Compound  Space group  Theory  Result
Cu4Ni2Sr  I4/mmm, No. 139  r²SCAN  mean Bader charge on strontium atoms 1.27 e; mean Bader charge on nickel atoms -0.21 e; mean Bader charge on copper atoms -0.21 e
UK5Br8  I-4, No. 82  r2SCAN+U  electron effective mass m_e* along the c direction 45 m₀
AuPtRhSc  Pmmm, No. 47  r²SCAN  Au 5d PDOS per atom integrated over occupied states 9.6; mean energy of the filled gold 5d states measured from the Fermi level -4.90 eV
IrCu7  Fm-3m  r²SCAN  compression modulus 187 GPa
C7H8BrNO  P-1, No. 2  r2SCAN+rVV10 shifted to the HSE06 gap  direct-transition absorption onset at α = 1 × 10⁴ cm⁻¹ 4.40 eV; theoretical absorption onset relative to the band gap 0.05 eV; direct-transition absorption onset at α = 10 × 10⁴ cm⁻¹ 4.47 eV; linear absorption coefficient (direct transitions, 589 nm) 0.00 per μm; maximum theoretical PV efficiency for a 0.5-micrometer-thick absorber (direct absorption only) 0.0 %
Ga3ScCa  Cmcm, No. 63  r²SCAN  volume 21.1 Å3/atom
Ag2Sr4N  I4/mmm, No. 139  r²SCAN  shear modulus of elasticity 15.6 GPa; Young's modulus 40.4 GPa; Poisson ratio (ν) 0.30; calculated density 4.48 g/cm³; bulk modulus of elasticity 33.1 GPa; universal anisotropy 0.67
RuSc2Si2  C2/m, No. 12  r²SCAN  compression modulus 129 GPa